Computed values

Calculations on an O atom (neighbours Ga at 1.81 Å (which has 3 O), Zn at 2.02 Å (5 O), In at 2.14 Å (5 O); 2.98 Å from the defect) at an O vacancy (charge +1; the missing O was bonded to 2 Ga and 1 Zn; nearest metals Ga at 1.6 Å, Zn at 1.8 Å, Ga at 2.0 Å, Ga at 3.3 Å and Ga at 3.4 Å) in amorphous multicomponent oxide with In, Ga and Zn cations in a mole ratio of 1:1:4 with HSE06 on r2SCAN geometries (remark: a learned potential made the glass; it may ionize in a larger cell; this form is never the stable one in HSE06) yield a s-orbital spin population in the atom's PAW sphere of 0.004 electrons and a l = 1 projected spin population in the atom's PAW augmentation sphere of 0.062 electrons. With r2SCAN+rVV10 on rescaled r2SCAN geometries, we obtain for O trapped at a vacancy of Al in TiAlN2 (I41/amd) (O next to 2 Al and 3 Ti and 1 N, host N displaced off the lattice sites, including the vacancy's formation, O taken from O2 gas, removed Al referred to the pure element) (remark: not checked against measurements; a site further from the vacancy may bind it more) a heat of solution without zero-point correction of 1.68 eV and a solution energy with zero-point vibrational energy (ZPVE) evaluated at the r2SCAN level of 1.73 eV.